DFT results

At the r²SCAN level, TiIr in Cmcm, orthorhombic shows a mean density of states in a window of roughly ±0.4 eV centred on EF of 0.713 states/eV per atom.

According to MS-PBEl, W substituting for Mo (site 1 of 2) in Ta4NbMo2C7 in Cm (1 in 6) has a mean density of states in a window of roughly ±0.4 eV centred on EF of 0.369 states/eV per atom.

According to GGA-PBEsol, a neutral Si monovacancy (VSi) in CaNbSi2O7 in C2, monoclinic (33-atom supercell) has a mean density of states in a window of roughly ±0.4 eV centred on EF of 0.346 states/eV per atom.

At the GGA-PBEsol level, a neutral Al-on-Ir antisite (AlIr) in IrAl2O6 in P42/mnm, tetragonal (36-atom supercell) shows a mean density of states in a window of roughly ±0.4 eV centred on EF of 0.423 states/eV per atom.

At the rev-vdW-DF2 level, Al substituting for Ga in ZrCu2Ga in Fm-3m (1 in 8) shows a mean density of states in a window of roughly ±0.4 eV centred on EF of 0.302 states/eV per atom.

According to MS1, a neutral Pt monovacancy (VPt) in Ta6PtSn in Pm-3, cubic (32-atom supercell) has a mean density of states in a window of roughly ±0.4 eV centred on EF of 1.054 states/eV per atom.

At the AM05 level, a neutral Sc monovacancy (VSc) (14-fold site) in Sc3Ru4Si in P4/mmm, tetragonal (32-atom supercell) shows a mean density of states in a window of roughly ±0.4 eV centred on EF of 0.868 states/eV per atom.

At the GAM level, VNiGe in Pnma, orthorhombic shows a mean density of states in a window of roughly ±0.4 eV centred on EF of 0.803 states/eV per atom.

According to r²SCAN, a neutral Y-on-Al antisite (YAl) in YZn2Al2 in I4/mmm, tetragonal (25-atom supercell) has a mean density of states in a window of roughly ±0.4 eV centred on EF of 0.334 states/eV per atom.

According to r²SCAN, a neutral Co-on-Ru antisite (CoRu) in MnRuCoSn in F-43m, cubic (32-atom supercell) has a mean density of states in a window of roughly ±0.4 eV centred on EF of 0.768 states/eV per atom, a near-EF spin polarization of 14.93 %, a total spin moment per cell of 36.64 μB and a largest on-site spin moment of 3.632 μB.

At the HSE level, Ag-site Au (AuAg) in Ti3Ag in P4/nmm, tetragonal (on 1 of 8 sublattice sites) shows a mean density of states in a window of roughly ±0.4 eV centred on EF of 0.776 states/eV per atom.

According to HSE, a neutral Pt monovacancy (VPt) (5-fold site) in CaPt2ZnSi in P4/nmm, tetragonal (30-atom supercell) has a mean density of states in a window of roughly ±0.4 eV centred on EF of 0.404 states/eV per atom.